Q: What does r2SCAN+rVV10 give for the band of the Hf-O stretch of OH bonded to Hf (mixed with the bend of OH bonded to Hf; one mode per cell) at the reacting site before the step O-HfCl(OH)2* + H2O → O-Hf(OH)3* + HCl (earlier: HfCl4 binds at O-H and loses Cl as HCl, then H2O replaces the grafted group's Cl with OH, releasing HCl (twice)) on α-cristobalite SiO2(101) with 4.9 single silanols per nm² (1.6 nm² cell) (remark: such values missed their lab check in r2SCAN+rVV10)?
A: The harmonic vibrational wavenumber ν̃ is 637 cm⁻¹.